1. Ca2FeN2 (C2/m, no. 12): r²SCAN modulus of rigidity (G) 45.2 GPa, elastic modulus 114 GPa, Poisson ratio (ν) 0.26, density 3.49 g/cm^3, bulk modulus −V(∂P/∂V) 77.1 GPa, universal anisotropic index 0.74